DFT results

r2SCAN+rVV10 gives InScZnTe3 (space group Cmcm) a quadrupole coupling size (Sc) of 8.64 MHz, a highest NQR line (Sc) of 1.80 MHz, a field gradient Vzz (In) of -1.67 ×10²¹ V/m², a field gradient's asymmetry (In) of 0.08, a quadrupole coupling size (In) of 31.2 MHz and a highest NQR line (In) of 5.20 MHz.

r2SCAN+rVV10 predicts that NaRb3S2 (space group Ibam) has a quadrupole coupling size (S) of 2.87 MHz and a highest NQR line (S) of 1.60 MHz.

DFT-r2SCAN gives Cu6TiMoSe8 (space group P-42m) a quadrupole coupling size (Mo) of 1.55 MHz and a highest NQR line (Mo) of 0.464 MHz.

DFT-r2SCAN predicts that Mn2NiRh9 (space group P4/mmm) has a quadrupole coupling size (Ni) of 1.72 MHz and a highest NQR line (Ni) of 0.860 MHz.

DFT-r2SCAN gives Ga3HfSc (space group Cmcm) a quadrupole coupling size (Hf) of 1104 MHz and a highest NQR line (Hf) of 233 MHz.

DFT-r2SCAN predicts that CoCr2B2 (space group P4/mbm) has a quadrupole coupling size (Co) of 7.70 MHz, a highest NQR line (Co) of 1.65 MHz, a field gradient Vzz (B) of 0.10 ×10²¹ V/m², a field gradient's asymmetry (B) of 0.45, a quadrupole coupling size (B) of 0.100 MHz and a highest NQR line (B) of 0.052 MHz.

DFT-r2SCAN gives La2Zn4Ga3Ge (space group P-4m2) a quadrupole coupling size (Ge) of 45.5 MHz and a highest NQR line (Ge) of 7.58 MHz.

DFT-r2SCAN gives AlIn3Na4Se8 (space group R-3m) a quadrupole coupling size (Al) of 0.427 MHz and a highest NQR line (Al) of 0.128 MHz.

DFT-r2SCAN gives Pt2NiSr2 (space group Immm) a quadrupole coupling size (Ni) of 9.32 MHz and a highest NQR line (Ni) of 4.70 MHz.

DFT-r2SCAN gives InTi2ScN (space group P4/mmm) a quadrupole coupling size (Ti) of 48.4 MHz, a highest NQR line (Ti) of 10.3 MHz, a field gradient Vzz (In) of 1.98 ×10²¹ V/m², a field gradient's asymmetry (In) of 0.30, a quadrupole coupling size (In) of 36.9 MHz and a highest NQR line (In) of 6.10 MHz.

r2SCAN+rVV10 predicts that RbInSn2Cl6 (space group C2/c) has a quadrupole coupling size (In) of 78.0 MHz, a highest NQR line (In) of 12.9 MHz, a field gradient Vzz (Sn) of -15.7 ×10²¹ V/m² and a field gradient's asymmetry (Sn) of 0.14.

r2SCAN+rVV10 gives RbCuPtSe3 (space group P21/m) a quadrupole coupling size (Cu) of 9.71 MHz and a highest NQR line (Cu) of 5.38 MHz.

DFT-r2SCAN gives Al2IrTa (space group P4/mmm) a quadrupole coupling size (Al) of 4.39 MHz and a highest NQR line (Al) of 1.32 MHz.

r2SCAN+U+rVV10 predicts that CrSrKBr6 (space group P-31c) has a quadrupole coupling size (Sr) of 26.8 MHz, a highest NQR line (Sr) of 4.46 MHz, a field gradient Vzz (Cr) of -0.185 ×10²¹ V/m², a field gradient's asymmetry (Cr) of 0.00, a quadrupole coupling size (Cr) of 0.670 MHz and a highest NQR line (Cr) of 0.335 MHz.

DFT-r2SCAN predicts that Hf2Co2Si (space group Cmmm) has a quadrupole coupling size (Co) of 91.1 MHz, a highest NQR line (Co) of 19.5 MHz, a field gradient Vzz (Si) of -7.08 ×10²¹ V/m² and a field gradient's asymmetry (Si) of 0.63.

r2SCAN+rVV10 predicts that CuSbSe2 (space group R3m) has a quadrupole coupling size (Sb) of 0.563 MHz and a highest NQR line (Sb) of 0.169 MHz.

DFT-r2SCAN gives InSc4GeC2 (space group P-6m2) a quadrupole coupling size (Ge) of 128 MHz, a highest NQR line (Ge) of 21.3 MHz, a field gradient Vzz (C) of 0.47 ×10²¹ V/m² and a field gradient's asymmetry (C) of 0.00.

r2SCAN+rVV10 predicts that Sb2O3 (space group Fd-3m) has a quadrupole coupling size (O) of 6.14 MHz and a highest NQR line (O) of 1.70 MHz.

r2SCAN+U predicts that NaBa3NpO6 (space group R-3c) has a quadrupole coupling size (Ba) of 45.2 MHz, a highest NQR line (Ba) of 23.1 MHz, a field gradient Vzz (O) of 0.74 ×10²¹ V/m², a field gradient's asymmetry (O) of 0.54, a quadrupole coupling size (O) of 0.457 MHz and a highest NQR line (O) of 0.130 MHz.

r2SCAN+rVV10 gives C14H8Mn2N2O10 (space group P21/c) a quadrupole coupling size (Mn) of 21.1 MHz and a highest NQR line (Mn) of 5.62 MHz.

DFT-r2SCAN predicts that Zr3NiRhAuAl3 (space group P-6) has a quadrupole coupling size (Al) of 2.93 MHz and a highest NQR line (Al) of 0.843 MHz.

DFT-r2SCAN gives Mg2Co5B4 (space group Fmmm) a quadrupole coupling size (B) of 1.10 MHz and a highest NQR line (B) of 0.627 MHz.

DFT-r2SCAN predicts that NbSrBa2O6 (space group P21/c) has a quadrupole coupling size (Sr) of 17.8 MHz, a highest NQR line (Sr) of 2.85 MHz, a field gradient Vzz (Nb) of -1.83 ×10²¹ V/m², a field gradient's asymmetry (Nb) of 0.85, a quadrupole coupling size (Nb) of 14.2 MHz and a highest NQR line (Nb) of 2.22 MHz.

r2SCAN+rVV10 gives Au2BaGeSe4 (space group I222) a quadrupole coupling size (Ge) of 2.59 MHz, a highest NQR line (Ge) of 0.432 MHz, a field gradient Vzz (Se) of -28.8 ×10²¹ V/m² and a field gradient's asymmetry (Se) of 0.87.

r2SCAN+rVV10 gives Ni2Pr2I (space group Cmcm) a quadrupole coupling size (I) of 212 MHz and a highest NQR line (I) of 63.5 MHz.

r2SCAN+U predicts that CrSrNaO4 (space group P21/m) has a quadrupole coupling size (Sr) of 45.6 MHz, a highest NQR line (Sr) of 6.95 MHz, a field gradient Vzz (Cr) of -8.90 ×10²¹ V/m², a field gradient's asymmetry (Cr) of 0.00, a quadrupole coupling size (Cr) of 32.3 MHz and a highest NQR line (Cr) of 16.1 MHz.

r2SCAN+rVV10 predicts that YbKCs2Br6 (space group Fm-3m) has a quadrupole coupling size (K) of 0.020 MHz, a highest NQR line (K) of 0.010 MHz, a field gradient Vzz (Br) of 7.60 ×10²¹ V/m², a field gradient's asymmetry (Br) of 0.25, a quadrupole coupling size (Br) of 56.7 MHz and a highest NQR line (Br) of 28.7 MHz.

DFT-r2SCAN predicts that AgSr2Ba (space group Pnma) has a quadrupole coupling size (Sr) of 17.7 MHz, a highest NQR line (Sr) of 2.79 MHz, a field gradient Vzz (Ag) of 5.80 ×10²¹ V/m² and a field gradient's asymmetry (Ag) of 0.52.

DFT-r2SCAN gives Al3Pt2IrZr3 (space group P-62m) a quadrupole coupling size (Al) of 4.91 MHz and a highest NQR line (Al) of 1.36 MHz.

DFT-r2SCAN predicts that AlTiZrHf (space group I-4m2) has a quadrupole coupling size (Zr) of 16.2 MHz, a highest NQR line (Zr) of 4.85 MHz, a field gradient Vzz (Ti) of 0.73 ×10²¹ V/m², a field gradient's asymmetry (Ti) of 0.16, a quadrupole coupling size (Ti) of 4.37 MHz and a highest NQR line (Ti) of 0.933 MHz.

DFT-r2SCAN gives CaY3Mg4 (space group P4/mmm) a quadrupole coupling size (Mg) of 1.23 MHz and a highest NQR line (Mg) of 0.328 MHz.

DFT-r2SCAN gives Ga2Mo5Ti (space group P-4m2) a quadrupole coupling size (Ga) of 2.78 MHz and a highest NQR line (Ga) of 1.39 MHz.